First-principles data

Crystal; Space group; Functional; Result
Ba1 F4 Mo1 O1; Pbcm; r2SCAN+U; "Ba 5p electron count per atom (filled states) 6.0; occupied Ba 5p band center relative to the valence band maximum -11.71 eV; Mo 4d electron count per atom (filled states) 3.6; occupied Mo 4d band center relative to the valence band maximum -3.92 eV; O 2p electron count per atom (filled states) 4.9; occupied O 2p band center relative to the valence band maximum -4.16 eV"
MgPd2Al; P4/mmm; r2SCAN; "wavelength of the dip in R(λ) 430 nm; reflectance at the dip 29 %"
Al1 Dy1 Pt1; Pnma; r2SCAN; "shortest Pt–Al bond length 2.58 Å; shortest Dy–Pt bond length 2.84 Å"
LaRuPd2Al4; R-3m; r2SCAN; "imaginary part of the interband dielectric function at 0.5 eV 25; imaginary part of the interband dielectric function at 0.75 eV 27; imaginary part of the interband dielectric function at 1 eV 32; imaginary part of the interband dielectric function at 1.25 eV 21; imaginary part of the interband dielectric function at 1.5 eV 19; imaginary part of the interband dielectric function at 2 eV 15"
CsKSn2Bi2; P3m1; r2SCAN+rVV10; "effective hole mass parallel to the ab plane 0.28 m₀; c-axis hole mass mh,c 0.12 m₀"
YIrGa6; P4/mmm; r2SCAN; "real part ε1 of the complex permittivity for 633 nm light -1.0; imaginary part of the dielectric constant at a wavelength of 633 nm 25"
Ce1 Cl6 Na1 Sn1; P-31c; r2SCAN+U; "conduction-band density-of-states effective mass 21 m₀; Nc at 300 K 2.4e+21 cm⁻³; splitting between the lowest CB and the next like-spin CB 0.00 eV; energy offset to the CBM of the other spin channel 0.75 eV; hole DOS effective mass 28 m₀; effective density of states in the valence band at 300 K 3.7e+21 cm⁻³"
C3 Ti5 V1; Cmmm; r2SCAN; "volume dependence of the magnetic moment, ∂ln m/∂ln V 12.6; bulk modulus under hydrostatic loading 199 GPa"
Br8 Na2 Pu1 U1; P2/m; r2SCAN+U; volume 34.7 Å^3/atom
Ge5 La2 Pd3; Ibam; r2SCAN; "shortest Pd–Ge bond length 2.48 Å; shortest La–Ge bond length 3.13 Å"
FrZnVP6O18; P1; HSE06; max abs(m) in V atomic spheres 1.58 μ_B
Hf1 Ni1 Sc1 Si2; C2/m; r2SCAN; maximum ρλ over the transport axes 24.6 ×10⁻¹⁶ Ω m²
Pt1 Ru2 Y3; P4/mmm; r2SCAN; "imaginary part of the interband dielectric function at 3 eV 11; imaginary part of the interband dielectric function at 5 eV 8.7"
Ba1 Pd2 Si1; Cmcm; r2SCAN; "imaginary part of the interband dielectric function at 0.5 eV 39; imaginary part of the interband dielectric function at 0.75 eV 17; imaginary part of the interband dielectric function at 1 eV 17; imaginary part of the interband dielectric function at 1.25 eV 18; imaginary part of the interband dielectric function at 1.5 eV 15; imaginary part of the interband dielectric function at 2 eV 11"
Cr1 S3 Tl2; C2/c; r2SCAN+rVV10; "shortest Cr–S bond length 2.19 Å; shortest Tl–S bond length 3.04 Å"
Al11 Cu1 La1; C2/m; r2SCAN; "mean Bader basin volume V_Bader of La 22.4 Å3; mean Bader basin volume V_Bader of Cu 19.5 Å3; mean Bader basin volume V_Bader of Al 16.6 Å3"